DFT results

## VWGe [P4/nmm, #129]
DFT (PBEsol) results
volume per atom: 15 Å3/atom

## Al3PAs2 [P-3m1]
DFT (r2SCAN) results
volume per atom: 17 Å3/atom